## La-Pt-Sn compound LaPtSn (F-43m)
DFT (r2SCAN) results
formation energy: -1.02 eV/atom

## Cs2CoAuF6 (I4/mmm)
r2SCAN+U results
formation energy: -2.26 eV/atom

## barium lutetium oxide (BaLu$_{2}$O$_{4}$) (Fd-3m)
r2SCANh results
formation energy: -3.55 eV/atom

## NdMn2Ge2 (I4/mmm)
DFT (r2SCAN) results
formation energy: -0.62 eV/atom

## calcium tungsten carbide (Ca$_{2}$WC$_{2}$) (Pnma)
DFT (r2SCAN) results
formation energy: 0.05 eV/atom

## Mn$_{4}$NaAsS$_{3}$ (P4mm)
DFT (r2SCAN) results
formation energy: -0.91 eV/atom

## RbTa(PO4)2 (C2/m)
DFT (r2SCAN) results
formation energy: -2.68 eV/atom

## chromium vanadium oxide (CrVO$_{2}$) (R-3m)
DFT (r2SCAN) results
formation energy: -2.03 eV/atom

## sodium lithium vanadium oxide (NaLi$_{2}$VO$_{4}$) (Pc)
DFT (r2SCAN) results
formation energy: -2.47 eV/atom

## zinc-blende ZnPo
DFT (r2SCAN) results
formation energy: -0.32 eV/atom

## barium protactinium oxide (BaPa$_{2}$O$_{6}$) (P6$_{3}$/mcm)
DFT (r2SCAN) results
formation energy: -3.69 eV/atom

## iron nickel germanide (Fe$_{3}$Ni$_{3}$Ge$_{2}$) (P-4m2)
DFT (r2SCAN) results
formation energy: -0.14 eV/atom